DFT results

When BaThN2 (P63/mmc) is calculated with r2SCANh, the formation energy is -1.44 eV atom⁻¹. When hexagonal Hf3Al3C5 (P6_3/mmc, hexagonal) is calculated with DFT (r2SCAN), the formation energy is -0.71 eV atom⁻¹.